First-principles data

Calculations on the reaction Hf(OtBu)4 → C16H35HfO4* + H* (by C-H scission; Hf(OtBu)4 = tetrakis(tert-butoxo)hafnium) on bare NiAl(110) (0.92 nm² cell, gas at 10 Pa) with transition-state theory on rev-vdW-DF2//r2SCAN+rVV10 (remark: this method missed its lab check on sticking probabilities; crowded by its periodic images) yield an Arrhenius activation energy at 250 °C, relative to the adsorbed state of 0.82 eV, a log10 of the first-order rate constant for reaction of the adsorbed species, in s⁻¹, at 250 °C of 4.9, a decadic logarithm of the reverse reaction rate constant, k in s⁻¹, at 250 °C of 10.9 and a log10 of the reactive sticking probability at 250 °C of -5.2.

With transition-state theory on HSE06-D3(BJ)//r2SCAN+rVV10, we obtain for the reaction CCTBA → Co2(CO)5(C6H10)* + CO (CCTBA = dicobalt hexacarbonyl tert-butylacetylene) on amorphous Si3N4 with 4.3 NH2 and 4.3 NH per nm² (1.16 nm² cell, gas at 10 Pa) (remark: r2SCAN+rVV10 missed its lab check on sticking probabilities; a lower, reacted state exists; its edge-sharing tetrahedra may be unusually reactive; its electronic state is in doubt; one patch of a glass that a learned potential made; the adsorbed and transition states count from slightly different forms of the surface; the reference surface relaxed to a lower form; the slab has a lower form) an Arrhenius activation energy at 250 °C, relative to the adsorbed state of 1.32 eV and a log10 of the first-order rate constant for reaction of the adsorbed species, in s⁻¹, at 250 °C of 1.9.